Compound; Symmetry; Case; Theory; Remark; Result; experiment
rock-salt PbSe; Fm-3m; (110) surface, 6.4 Å film; RPBE; doubtful: it includes the strain energy of another functional's geometry; E_surf 0.37 J/m²; -
tetragonal Al₃InAs₄(100); I4/mmm; 5.4 Å thick; DFT (LDA); -; E_vac − E_F 5.05 eV; -
PbI2; P42/mnm; -; DFT-PBE; -; calculated E_g (direct) 2.108 eV; PbI2 (hexagonal, P-3m1): band gap = 2.32 eV (298 K)
monoclinic Si₂CO₆; C2; neutral interstitial hydrogen, 36-atom supercell; DFT-PBE; -; "total spin moment per cell 1 μ_B; largest single-site spin moment (m_max) 0.407 μ_B"; -